Calculated properties

* CH$_{3}$C(O)O adsorbed on the Pt (111) facet: rev-vdW-DF2 shortest O–Pt bond length between adsorbate and surface 2.10 Å, d$_{max}$(C-H) within the adsorbate 1.10 Å, C-C bond length of the adsorbed species 1.51 Å, d(C–O) in the adsorbate 1.27 Å